crystal	symmetry	system	measured	theory	remark	result
Sn₄Co(101) slab	P4/nbm, no. 125	thickness t = 8.3 Å	-	SOGGA	-	WF 4.28 eV
Pt₃Te₈(0001) slab	R3̄, no. 148	thickness t = 3.6 Å	-	rVV10	doubtful	N(E) within ~0.2 eV of EF 0.429 states/eV per atom
PtNa₂S₂	Immm, no. 71	-	-	DFT-LDA	doubtful	CBM effective mass 0.39 m_e
Sn₄Mn₄Y₂La	Immm, no. 71	-	-	r²SCAN	-	mean interatomic distance between yttrium and its 6 nearest neighbouring atoms 3.254 Å
A15 V3Ge	Pm-3n	Pd substituting for Ge, 1 in 8	-	HSE	-	N(E) within ~0.4 eV of EF 0.727 states/eV per atom
GaIn₅P₆	P3m1, no. 156	neutral Ga_P (site 1 of 6), 36-atom supercell, referenced to the pure elements	-	r²SCAN	-	formation enthalpy 2.46 eV
InGa4Bi	P6/mmm	(11-20) surface, 7.1 Å film	-	HSE	-	WF 4.03 eV
Zn₂MgSSe₂(100) slab	I4̄m2, no. 119	thickness t = 9.9 Å	-	DFT-LDA	doubtful: it includes the strain energy of another functional's geometry	surface energy 0.54 J m⁻²
Ga₄BNP₄(010) slab	Cm, no. 8	thickness t = 3.6 Å	-	r²SCAN+D3(BJ)-ATM	-	E_vac − E_VBM 5.74 eV
LiNbO3-type ZnSnO3	R3c	Re substituting for Sn, 1 in 8	-	TASK	-	total spin moment ms of the cell 3 μB; largest local magnetic moment (spin contribution) 2.721 μB
Sc3Te4	C2/m	(110) surface, 3.9 Å film	-	HSE	-	computed bandgap energy 0.00 eV
Al₄Pt₂Co	R3̄m, no. 166	-	-	LDA+SOC	-	N(E) within ~0.4 eV of EF 0.267 states/eV per atom
Heusler GaRu₂V(110) slab	-	thickness t = 4.2 Å	-	r²SCAN	-	WF 4.76 eV
Cs4CdZnPb2	C2/m	-	-	r²SCAN	-	a-axis lattice constant 8.611 Å; lattice parameter b 12.13 Å; c-axis length 7.162 Å
PdNa₂O₃	C2/m, no. 12	neutral Liᵢ, 36 atoms/cell	-	PBEsol+DMFT	-	largest long-lived d-shell local moment in the paramagnetic state 0.771 μB; largest unscreened (instantaneous) d-shell local moment 1.198 μB
Zn₂RuTi₃	P4/mmm, no. 123	-	-	HSE	doubtful: it includes the strain energy of another functional's geometry	ΔEf -0.43 eV atom⁻¹
VBaS₂O₈	R3̄, no. 148	W_V, on 1 of 4 sublattice sites	-	TASK	doubtful: the moment doesn't fit the electron count, so bands are partly filled on this k-mesh	total spin moment ms of the cell 11.24 μB; largest local magnetic moment (spin contribution) 2.812 μB
Ir₂Ti₂Mg	-	(101)-oriented film, slab thickness of about 11 Å, indexed in the ordered cell, Ir atoms nearest the surface replaced with Ru	-	r²SCAN	-	N(E) within ~0.2 eV of EF 0.631 states/eV per atom
IrRuLaB₂	I4̄m2, no. 119	Mn_Ru, dopant: Mn, 20%	-	r²SCAN	-	a-axis lattice constant 3.934 Å; c-axis length 10.14 Å; average bond length at the dopant site (4 nearest neighbors) 2.037 Å; volumetric strain based on volume per atom -0.774 %
CaPS₃	R3̄, no. 148	2D sheet, 3L	-	HSE06+D3	-	computed minimum vertical band gap 3.966 eV
CuAg₂	P3m1, no. 156	Li_Ag (site 6 of 6), on 1 of 24 sublattice sites	-	vdW-DF2	-	N(E) within ~0.4 eV of EF 0.263 states/eV per atom
potassium cesium antimonide (CsK₂Sb)	Fm3̄m, no. 225	(110) slab, thickness t = 9.1 Å	bulk CsK2Sb (Fm-3m): band gap 1.0 eV	HSE	-	computed bandgap energy 0.56 eV
BiSeBr	P63mc	sheet, 1 layer	bulk BiSeBr (Pnma): optical gap 1.54 eV (light polarised E perpendicular to c)	HSE12	-	computed bandgap energy 2.46 eV
Tl₂PdBr₂Cl₄(100) slab	I4/mmm, no. 139	thickness t = 13.9 Å	-	HSE	-	computed minimum vertical band gap 1.784 eV